Formula  System  Functional  Remark  Result
Ir(111)-(2×2) with 0.25 ML of O in fcc sites  surface Ir atom (bonded to 9 Ir, and to Al of the adsorbate; 1.2 Å below the adsorbate-free surface's top heavy atom) beside reacted AlMe2(OiPr) (split into C4H10AlO (on Ir and O) and CH3 (on O)), adsorbate coverage of 0.98 per nm²  r²SCAN on r²SCAN+rVV10 geometries  other products may be lower  Bader atomic charge q(Ir) in the electronic ground state -0.56 e; net Bader charge of the core-ionized iridium atom, core-hole charge included -0.67 e
a-SiOCN (11 at.% H, Si40O40N18C10H14 supercell)  reaction Si-N + NH3 → Si-NH2 + H-N of one molecule with one Si-N bond, at one 1.75 Å bond picked for a low transition state and for a low product, with the attacked Si bonded to 2 O and 2 N, and the leaving N to 3 Si at angles of 125° and 126° to the bond  rev-vdW-DF2 on r²SCAN+rVV10 geometries  barely checked against measurements; the glass is a bond-switching model; probably about 0.2 eV too low, to judge by coupled cluster on molecules  reaction barrier measured from the free molecule and the empty glass 0.48 eV; reaction barrier measured from the molecule's most stable state beside the bond 1.11 eV